{"compound": "Ba2TcSe4", "space_group": "I4/mmm", "method": "r²SCAN", "lattice parameter a [Å]": 4.846, "c-axis length [Å]": 16.77, "D_calc [g/cm^3]": 5.805, "avg. NN distance r_NN [Å]": 2.733, "shortest Tc–neighbor distance in the first coordination shell [Å]": 2.423, "d_max from Tc to its first coordination shell [Å]": 2.716}
{"compound": "NbMoW2Ru4Co8", "space_group": "I4mm", "system": "under 2.5 GPa", "method": "r²SCAN", "lattice parameter a [Å]": 5.198, "c-axis length [Å]": 14.54, "D_calc [g/cm^3]": 12.11, "avg. NN distance r_NN [Å]": 2.531, "shortest Nb–neighbor distance in the first coordination shell [Å]": 2.545, "d_max from Nb to its first coordination shell [Å]": 2.681}